Simulation summary

When the Ni4 Si2 Zr3(10-10) surface [P-62m, #189] (5.4 Å thick) is calculated with r2SCAN meta-GGA, the electronic density of states near the Fermi level (within about 0.2 eV) is 0.936 states/eV per atom.
We ran rev-vdW-DF2 on the C1 Hf1 Te1 Zr1(11-20) surface [P-3m1, #164] (5.2 Å thick) and found that its electronic density of states near the Fermi level (within about 0.2 eV) is 0.642 states/eV per atom.